First-principles data

Within r²SCANh, Bi4Nb10WTcO36 (P-1) (remark: the magnetic order is undecided) is found to have a magnetic moment of 0.1 μB per atom.
Pt3Ga5 (I4/m) was studied in r²SCAN, where its shear modulus equals 35 GPa and its Young's modulus equals 97 GPa.
Within r²SCAN+rVV10, CsSc20S22 (Pmm2) is found to have a formation energy of -2.1 eV per atom.
Within RPBE, the (001) surface of Pd3Ni18Ta7 (Pmmn, no. 59) is found to have an adsorption energy of O by RPBE of -1.70 eV, an adsorption energy of C by RPBE of 2.08 eV and an adsorption energy of C less that of O by RPBE of 3.77 eV.